Computed values

With PBEsol, we obtain for SrCaAg3 (Cmcm) an energy of formation of -0.27 eV per atom.
Calculations on Sn at the Al position (Sn_Al) (site 1 of 2) in monoclinic Ga2AlP3 (Pm) (site fraction 1/4) with PET-OMAD-S (machine-learned potential) yield a substitution energy of 1.23 eV.
Calculations on Sn at the Ga position (Sn_Ga) in cubic Mn2RhGa (F-43m) (site fraction 1/8) with PET-OMat-S (machine-learned potential) (remark: not the ground state) yield a substitution energy of 0.72 eV.
With PBEsol, we obtain for Al substituting for Ge in Cu2CoGeS4 (I-42m) (1 in 4) (remark: not the ground state; doubtful: the moment doesn't fit the electron count, so bands are partly filled on this k-mesh) a density of states within about 0.4 eV of the Fermi level of 0.477 states/eV per atom, a spin polarisation near the Fermi level of -32.15 %, a net spin moment of the cell of 11.19 μB and a largest spin moment on one atom of 1.947 μB.